DFT results

Formula; Space group; Case; Method; Remark; Result
MnMoN2; P-6m2; +2% (11-20) biaxial strain, out-of-plane dimension fixed; PBEsol; -; "average nearest-neighbor distance ⟨dNN⟩ 2.099 Å; shortest N–X distance (X in the first shell) 2.078 Å; d_max from N to its first coordination shell 2.159 Å"
TaWS4; Cm; -; LDA (VWN); -; density of electronic states g(E) within roughly 0.2 eV on either side of the Fermi level 0.424 states/eV per atom
Ti3Co3Ge2Si; P-6; +3% shear strain between [11-20] and [1-100]; PET-OMat-S (machine-learned potential); -; "total energy per atom referenced to zero strain 2.919 meV per atom; shearing stress 2.300 GPa"
CsCl-type AuLi; -; -; PBE; -; V/N 15.3 Å³/atom
ordered W0.75Mo0.25O3; P4; -; r²SCAN+rVV10; doubtful; orientationally averaged effective hole mass (harmonic average) 1.604 m0
Rb6ClBr5; C2/m; under biaxial strain of -0.5% in the (100) plane; PBEsol; -; V/N 32.9 Å³/atom
Bi3SbSe6; -; nanosheet; PET-MAD-S 1.6 (machine-learned potential); -; heat of formation -0.38 eV/atom
W4N3; I4/mmm; -; LDA; doubtful: it includes the strain energy of another functional's geometry; heat of formation -0.46 eV/atom
Mn6RuPtN2; P4/mmm; -; revTPSS; doubtful; "density of electronic states g(E) within roughly 0.2 eV on either side of the Fermi level 0.628 states/eV per atom; DOS spin polarization near EF 10.25 %; largest atomic spin magnetic moment 3.245 μ_B"
Ba8As4OH2; I4/mmm; -; r2SCAN; -; calculated energy gap 0.99 eV
MgSnO2; P4mm; in the unit cell of CdSnO2; r²SCAN+D3(BJ); -; calculated minimum vertical band gap 2.087 eV
Re2Pb; I4/mmm; -; RPBE; -; "density of electronic states g(E) within roughly 0.2 eV on either side of the Fermi level 0.687 states/eV per atom; Fermi velocity averaged over the Fermi surface 4.555 10⁵ m/s"
Sr3TiRuO7; I4mm; -; r²SCAN+rVV10; doubtful; net magnetization 0.17 Bohr magnetons per atom
In2GeSiO7; Cm; -; PBEsol; -; "polycrystalline shear modulus in the Voigt-Reuss-Hill approximation 50.94 GPa; Young's modulus (Voigt–Reuss–Hill average) 135.2 GPa; Poisson's ratio (Voigt–Reuss–Hill average) 0.327; polycrystalline longitudinal sound velocity 6.074 km/s; S-wave velocity of the polycrystalline material 3.082 km/s"
HfSn2GeO8; P2/m; -; MACE-MPA-0+D3(BJ) (machine-learned potential); -; min. optical phonon freq. at Γ (imag. as negative) 92.78 1/cm
WReS3Se; P3m1; -; PBE+D3(BJ); -; heat of formation -0.59 eV/atom